First-principles data

We ran transition-state theory on ωB97M-V//PBE0-D3(BJ) on the gas-phase reaction ZrCl3(OMe) → ZrHCl3 + HCHO (remark: not checked against measurements; the saddle lies below the separated products) and found that its log10 of the high-pressure rate constant in s⁻¹ (200 °C) is -13.9, its log10 of the high-pressure rate constant in s⁻¹ (300 °C) is -9.0 and its log10 of the high-pressure rate constant in s⁻¹ (400 °C) is -5.6. When the gas-phase reaction SiCl3(OiPr) → SiCl3(OH) + propene is calculated with transition-state theory on r2SCAN-D4//PBE0-D3(BJ) (remark: not checked against measurements), the log10 of the high-pressure rate constant in s⁻¹ (200 °C) is -8.6, the log10 of the high-pressure rate constant in s⁻¹ (300 °C) is -4.7 and the log10 of the high-pressure rate constant in s⁻¹ (400 °C) is -1.9. When the gas-phase reaction GeH3(iBu) → GeH4 + Me2C=CH2 is calculated with transition-state theory on CCSD(T)//PBE0-D3(BJ) (remark: not checked against measurements), the log10 of the high-pressure rate constant in s⁻¹ (200 °C) is -28.9, the log10 of the high-pressure rate constant in s⁻¹ (300 °C) is -21.6 and the log10 of the high-pressure rate constant in s⁻¹ (400 °C) is -16.4. When the gas-phase reaction BiH2(NHtBu) → BiH + tBuNH2 is calculated with transition-state theory on CCSD(T)//PBE0-D3(BJ) (remark: not checked against measurements; the products need a change of spin), the log10 of the high-pressure rate constant in s⁻¹ (200 °C) is -2.2, the log10 of the high-pressure rate constant in s⁻¹ (300 °C) is 0.5 and the log10 of the high-pressure rate constant in s⁻¹ (400 °C) is 2.4. We ran transition-state theory on ωB97M(2)//PBE0-D3(BJ) on the gas-phase reaction GeH3Cl → GeH2 + HCl (remark: not checked against measurements) and found that its log10 of the high-pressure rate constant in s⁻¹ (200 °C) is -12.1, its log10 of the high-pressure rate constant in s⁻¹ (300 °C) is -7.5 and its log10 of the high-pressure rate constant in s⁻¹ (400 °C) is -4.3. When the gas-phase reaction Si(OiPr)4 → Si(OH)(OiPr)3 + propene is calculated with transition-state theory on CCSD(T)//PBE0-D3(BJ) (remark: not checked against measurements), the log10 of the high-pressure rate constant in s⁻¹ (200 °C) is -14.3, the log10 of the high-pressure rate constant in s⁻¹ (300 °C) is -9.2 and the log10 of the high-pressure rate constant in s⁻¹ (400 °C) is -5.7. When the gas-phase reaction InMe2(OiPr) → InMe2(OH) + propene is calculated with transition-state theory on r2SCAN-D4//PBE0-D3(BJ) (remark: not checked against measurements), the log10 of the high-pressure rate constant in s⁻¹ (200 °C) is -12.6, the log10 of the high-pressure rate constant in s⁻¹ (300 °C) is -8.0 and the log10 of the high-pressure rate constant in s⁻¹ (400 °C) is -4.7. When the gas-phase reaction SiH3(NHiPr) → SiH2 + iPrNH2 is calculated with transition-state theory on CCSD(T)//PBE0-D3(BJ) (remark: not checked against measurements), the log10 of the high-pressure rate constant in s⁻¹ (200 °C) is -18.9, the log10 of the high-pressure rate constant in s⁻¹ (300 °C) is -13.3 and the log10 of the high-pressure rate constant in s⁻¹ (400 °C) is -9.4.